[a collision-limit estimate on CCSD(T)//PBE0-D3(BJ)] gas-phase reaction ZnMe(NEt2) → Zn(NEt2) + Me (remark: not checked against measurements): log10 of an upper bound on the high-pressure rate constant in s⁻¹ (200 °C) = -18.2, log10 of an upper bound on the high-pressure rate constant in s⁻¹ (300 °C) = -11.8, log10 of an upper bound on the high-pressure rate constant in s⁻¹ (400 °C) = -7.3
[r2SCAN+rVV10] a free-standing (100) film of 8 cation layers cut from tetragonal (P42/nmc) ZrO2, indexed on a 3.6 × 3.6 × 5.2 Å cell, with 3 × (O replaced by NH) on each face per 37 Å² cell (remark: not checked against measurements; it may have no barrier to the lower form; sensitive to the arrangement of H; only metastable): effective coordination number in cation layer 7 (counted from the face with the higher vacuum level) = 6.6, effective coordination number in cation layer 8 (counted from the face with the higher vacuum level) = 5.5
[rev-vdW-DF2] α-cristobalite SiO2(101) surface with 4.9 NH2/nm², band of the twist of NH2 bonded to Hf and Si (mixed with the wag of NH2 bonded to Hf and Si; the lower in wavenumber of 2 such; one mode per cell) at the reacting site after the step N-H* + HfCl4 → N-HfCl3* + HCl, 1.6 nm² cell (remark: such values missed their lab check in r2SCAN+rVV10; one of several forms of this termination; the product may have lower forms): harmonic wavenumber = 962 cm-1
[ωB97X-D3(BJ)] TS of the addition reaction MoOCl3(g) + H2(g) → MoH(OH)Cl3(g), doublet path: H-H distance (breaking bond) = 1.26 Å, H-H Mayer bond order (breaking bond) = 0.25, Mo-H distance (forming bond) = 1.80 Å, Mo-H Mayer bond order (forming bond) = 0.68, H-O distance (forming bond) = 1.16 Å, H-O Mayer bond order (forming bond) = 0.53
[optB88-vdW//rev-vdW-DF2] CH3CHC(C)O* + O* -> CH2CHC(C)O* + OH* on Ru (10-15) (remark: not checked against measurements): reaction energy (each species adsorbed separately) = 0.16 eV
[ωB97M(2)//PBE0-D3(BJ)] the gas-phase reaction Si(OMe)4 + H2O → Si(OH)(OMe)3 + MeOH (remark: not checked against measurements): reaction enthalpy at 298 K = 3.7 kJ/mol
[r2SCAN] diamond (carbon), point defect Sn_C, neutral: distance from Sn to C (the 4 nearest C) = 1.88 Å, stretching force constant between Sn and C (the 4 nearest C) = 32.7 eV/Å²
[RPBE//rev-vdW-DF2] SiF3CH3(a) → SiF2CH3(a) + F(a) on the Mo(110) facet (remark: DFT didn't follow the whole path; the reactant is unbound in this method, so this means little): activation barrier from the adsorbed reactant = 0.71 eV
[HSE06 (partly with r2SCAN force constants) + T-matrix and Boltzmann transport] 3C-SiC (space group F-43m), Ni on Si's site, charge -1, 3 unpaired electrons, no free-carrier scattering, 1e20 defects/cm³ (remark: the same calculation in r2SCAN missed its lab check on dopants that give free carriers; the defect's scattering is probably a little low; leaves out scattering by the defect's spin or reorientation; from a small supercell, whose images affect the defect strongly): mean phonon-defect scattering rate from the force-constant change alone (2 THz) = 0.047 ns⁻¹, mean phonon-defect scattering rate from the force-constant change alone (3 THz) = 0.24 ns⁻¹, mean phonon-defect scattering rate from the force-constant change alone (4 THz) = 0.81 ns⁻¹, mean phonon-defect scattering rate from the force-constant change alone (6 THz) = 6.1 ns⁻¹, mean phonon-defect scattering rate from the force-constant change alone (8 THz) = 59 ns⁻¹, mean phonon-defect scattering rate from the force-constant change alone (12 THz) = 57 ns⁻¹
[HSE06 on r2SCAN+rVV10 geometries] tetragonal polymorph of Hf0.5Zr0.5O2 (P42/nmc) with cerium replacing 9.38% of the host cations, stress-free, one quasi-random Zr15Hf14Ce3O64 cell (remark: the same calculation in r2SCAN+rVV10 missed its lab check): energy relative to the polar Pca21 phase = 34.9 meV per formula unit
[binary-encounter-Bethe (BEB) theory on Hartree-Fock orbitals with an ωB97M-V threshold] gaseous CoF(CO)2, name: dicarbonylfluorocobalt (remark: not checked against measurements; Hartree-Fock's electronic state may differ from DFT's): total electron-impact ionization cross section at 10 eV = 0.0547 Å², total electron-impact ionization cross section at 12 eV = 0.172 Å², total electron-impact ionization cross section at 15 eV = 0.388 Å², total electron-impact ionization cross section at 20 eV = 1.34 Å², total electron-impact ionization cross section at 30 eV = 3.84 Å², total electron-impact ionization cross section at 50 eV = 6.61 Å²
[rev-vdW-DF2] elementary step Mo(NH3)Cl4* → Mo(NH3)Cl3* + Cl* on β-Mo2N(001) (Mo/N termination) (remark: this method missed its lab check): activation barrier from the adsorbed reactant = 0.43 eV
[HSE06 (partly with r2SCAN force constants) + T-matrix and Boltzmann transport] ZnInGaO4 (indium gallium zinc oxide) (space group R3m), point defect Pt_Zn, ordered model, charge +2, 2 unpaired electrons, no free-carrier scattering, 1e20 defects/cm³, averaged over directions (remark: the same calculation in r2SCAN missed its lab check on dopants that give free carriers; the defect's scattering is probably a little low; leaves out scattering by the defect's spin or reorientation; the real, disordered material conducts heat much less well; probably a little high, from the phonon mesh): reduction of the lattice thermal conductivity at 300 K = 39 %, added thermal resistivity at 300 K = 25 m K/kW
[LC-ωPBE-D3(BJ)/SMD//B3LYP-D4] Si-H bond breaking in SiH3-H (etch species: HF2⁻, solvent: water), 3 further explicit waters, etchant at 1 mol/L, associative path (remark: this method missed its lab check): Gibbs energy of the reactant complex relative to the separated reactants (25 °C) = 25.1 kJ/mol, Gibbs energy of the first transition state relative to the separated reactants (Si-F forms and 2 H transfers, 25 °C) = 71.1 kJ/mol, Gibbs energy of the intermediate relative to the separated reactants (adduct, 25 °C) = 66.7 kJ/mol, Gibbs energy of the second transition state relative to the separated reactants (Si-H breaks and H transfer, 25 °C) = 72.5 kJ/mol, Gibbs energy of the product complex relative to the separated reactants (25 °C) = -55.7 kJ/mol
[r2SCAN+rVV10] t-Hf0.5Zr0.5O2 (110) slab in vacuum (P42/nmc, 2 cation layers), indexed on a 3.6 × 3.6 × 5.2 Å cell, Hf and Zr in alternate planes, in-plane lattice relaxed, with areas as cut, bare, held to its symmetry (remark: not checked against measurements; the film left that phase as it relaxed, and what it became depends on the search): effective coordination number in cation layer 1 (counted from the surface, mean of both faces) = 5.8
[r2SCAN+rVV10] lone O adatom on free-standing phosphorene-like (puckered) monolayer SnSe (remark: a further charge may be stable): most stable charge with Fermi level in mid gap = 0.00 e
[optB88-vdW//r2SCAN+rVV10] a-HfO2 (6.7 OH/nm²), MoCl5 adsorbed on a full inhibitor layer of butylphosphonic acid (bound by BuPO3H2 + OH* → PC4H10O3* + H2O; 3.3 per nm²), less one molecule per cell,, 1.19 nm² cell (remark: not checked against measurements; includes a rearrangement of the surface; one patch of a glass that a learned potential made): molecular adsorption energy (negative if bound) = -1.49 eV
[a collision-limit estimate on CCSD(T)//PBE0-D3(BJ) with Lindemann falloff] gas-phase reaction C2H6 → 2 CH3 (remark: not checked against measurements): log10 of an upper bound on the rate constant in s⁻¹ (300 °C, in 100 Pa of N2) = -16.8
[r2SCAN+rVV10] clean CoO(100), ligand transfer O* + Hhfac → O-H* + hfac*, which hands hfac to a top Co atom (originally bonded to 5 O), 1.42 nm² cell (remark: a structure isn't fully relaxed): zero-point correction to the reaction energy (from the separated reactants to the product) = -0.02 eV
[r2SCAN+rVV10] WCl5 on a chlorinated rutile TiO2(110) slab with 2.6 terminal and 2.6 bridging Cl per square nanometre, coverage 0.87 per nm², intact (remark: not checked against measurements; the gap nearly closes, so it's sensitive to the cell and method; depends on the slab's thickness): adsorption energy (negative if bound) = -1.20 eV
[r2SCAN+rVV10] PhSH adsorbed on bare W(110), coverage 0.88 per nm², intact (remark: at best metastable, as a reacted form is lower in r2SCAN+rVV10): deformation energy of the surface = 0.36 eV, deformation energy of the adsorbate = 2.05 eV, interaction energy of the deformed adsorbate and surface = -6.31 eV, nonlocal dispersion term of the adsorption energy = -0.89 eV
[r2SCAN-D4//ωB97X-D3(BJ)] gas-phase dissociative electron attachment e⁻ + Fe(C4H6)(CO)2 → Fe(CO)2⁻ + 1,3-C4H6, ligand: butadiene (remark: not checked against measurements; a ground state's spin is unsure): thermochemical threshold energy at 0 K = 1.41 eV
[DD-PBE0] F on O's site in amorphous In-Ga-Zn oxide (In:Ga:Zn = 1:3:2), at an O site originally bonded to Ga at 1.85 Å, Ga at 1.87 Å, Ga at 1.89 Å, Fermi level at the conduction band minimum, against ½F2 and ½O2 (remark: a learned potential made the glass; not checked against measurements; one site in one model; the ion has left its site, so it's more like an interstitial near a neutral vacancy): formation energy (charge -1) = 0.67 eV
[RPBE + dilute-defect thermodynamics] CaSi2 (calcium disilicide) (space group R-3m), 0.2 at.% excess Ca (remark: the same calculation in r2SCAN missed its lab check on diffusion in compounds; a lower path may exist; may not be converged with the cell's size): effective activation energy at 300 °C of diffusion by the Ca antisite-vacancy pair, formation plus migration (along c) = 3.33 eV
[ωB97X-D3(BJ)] gas-phase oxidative addition Cu(hfac) + Si2H6 → Cu(SiH3)2(hfac), hfac: hexafluoroacetylacetonate: Hirshfeld charge on the Cu in the first reactant = 0.47 e, Si-Si distance (reacting bond in the second reactant) = 2.33 Å, Si-Si Mayer bond order (reacting bond in the second reactant) = 0.95, Hirshfeld charge on the Si at the reaction site in the second reactant = 0.2 e
[LAK on r2SCAN geometries] amorphous In2O3, In atom (neighbours O at 2.04, 2.10, 2.13 and 2.25 Å; nearest metal In at 3.13 Å; 3.85 Å from the defect) at an O vacancy (charge +2; the missing O was bonded to 4 In; nearest metals In at 2.1 Å, In at 2.2 Å, In at 2.3 Å, In at 2.7 Å and In at 3.5 Å) (remark: such values missed their lab check, which had only other elements; a learned potential made the glass; the structure isn't a minimum in HSE06; includes a lasting rearrangement of the glass): quadrupole coupling C_Q of ¹¹⁵In = -360 MHz, field-gradient asymmetry η = 0.77
[ωB97M-V//ωB97X-D3(BJ)] cleavage of free Mo(C4H6)(CO)⁺ into Mo(C4H6) and CO with the charge remaining on Mo(C4H6), ligand: butadiene (remark: not checked against measurements; a ground state's spin is unsure): dissociation energy at 0 K = 1.11 eV
[LAK on r2SCAN geometries] amorphous In-Zn oxide (In:Zn = 1:1), Zn atom (bonded to 4 O at 1.94 to 2.02 Å), defect-free, quenched sample 4 (remark: such values missed their lab check; a learned potential made the glass): quadrupole coupling C_Q of ⁶⁷Zn = -14.6 MHz
[RPBE ΔSCF on r2SCAN+rVV10 geometries] pristine (001) facet of C54-type TiSi2, S atom (bonded to H and C, and to Ti of the surface) of intact adsorbed EtSH, coverage 0.64 per nm² (remark: its lab check passed, but had no case like this; the thin slab distorts; the surface is metastable, as it has a lower form): core-level S 2p3/2 binding energy (from the Fermi level, calibrated to one measured line) = 163.88 eV
[dielectric-dependent range-separated hybrid r2SCAN] Cs adatom on free-standing monolayer 2H-WS2 (remark: a further charge may be stable): most stable charge with Fermi level in mid gap = 1 e, highest stable charge = 1 e, lowest stable charge = 0.00 e
[ωB97M-V//r2SCAN+rVV10] hydroxylated wurtzite ZnO(0001) surface with a bridging OH density of 5.6 nm⁻², reaction O-H* + AlCl3 → O-AlCl2* + HCl (first ligand exchange), 1.08 nm² cell (remark: not checked against measurements; a more strongly bound state lies off this path; the polar slab has an unscreened field): adsorption energy before reaction (negative if bound) = -3.78 eV
[PBEsol on r2SCAN geometries] GaSb (gallium antimonide) (space group F-43m), 1/2[1-10](111) slip, in the shuffle set, under 2% tensile biaxial strain in the plane (remark: not checked against measurements): unstable stacking fault energy (relaxed only along the normal) = 903 mJ/m²